Computed values

Crystal & Symmetry & Functional & Remark & net magnetization [μB per atom] \\
\hline
SrBiO3 & R3 & DFT (r2SCAN) & - & 0.00 \\
Na3CrF6 & P21/c & r2SCAN+U & the magnetic order is undecided & 0.30 \\
Hf3InN & Pm-3m & DFT (r2SCAN) & - & 0.00 \\
tetragonal BN$_2$Zr$_4$ & P4$_1$22, No. 91 & DFT (r2SCAN) & - & 0.00 \\
cubic Pb$_{15}$CrTe$_{16}$ (lead chromium telluride) & Im$\bar{3}$m, No. 229 & hybrid DFT (HSE06) & - & 0.12 \\
tetragonal Ti-Zn-Al compound TiZnAl$_2$ & P4/mmm, No. 123 & r2SCAN+rVV10 & - & 0.00 \\
triclinic Sr$_4$Zr$_3$TiO$_{12}$ (strontium zirconium titanium oxide) & P$\bar{1}$, No. 2 & r2SCAN+rVV10 & - & 0.00 \\
rhombohedral Sc$_3$Hf$_5$N$_8$ (scandium hafnium nitride) & R$\bar{3}$m, No. 166 & DFT-PBEsol & - & 0.00 \\
Pt2Au13 & P-1 & DFT (r2SCAN) & - & 0.00 \\
Y3Ni4As4 & Immm & DFT (r2SCAN) & - & 0.00 \\
cubic Y-Ag-Hg compound Y$_2$AgHg & Fm$\bar{3}$m, No. 225 & DFT (r2SCAN) & - & 0.00 \\
orthorhombic strontium azide & Fddd, No. 70 & hybrid DFT (HSE06) & - & 0.00 \\
1T-platinum diselenide & P$\bar{3}$m1, No. 164 & optB86b-vdW & - & 0.00 \\
orthorhombic Sm$_3$Cu$_4$Ge$_4$ (samarium copper germanide) & Immm, No. 71 & DFT (r2SCAN) & 4f moments left out & 0.00 \\
trigonal Ti$_2$SnO$_6$ (titanium tin oxide) & P$\bar{3}$1m, No. 162 & r2SCANh & - & 0.00 \\
Cd4TeS3 & Pmm2 & HSE06+D3 & - & 0.00 \\
tetragonal KMnAs (potassium manganese arsenide) & P4/nmm, No. 129 & r2SCAN+rVV10 & - & 0.00 \\
tetragonal GeS$_4$Sn & I$\bar{4}$, No. 82 & DFT (r2SCAN) & - & 0.00 \\
scheelite-type YVO4 & I41/a & B3LYP & - & 0.00 \\
PbGa2Te4 & Cccm & r2SCAN+rVV10 & - & 0.00 \\
LaRhTeO6 & P-31c & DFT (r2SCAN) & - & 0.00 \\
Mg4Rh5In & P4/mmm & DFT (r2SCAN) & - & 0.00 \\
Hg3In2Te6 & C2 & r2SCAN+rVV10 & - & 0.00 \\
triclinic Zr$_7$TaO$_{16}$ (zirconium tantalum oxide) & P1, No. 1 & DFT (r2SCAN) & - & 0.04 \\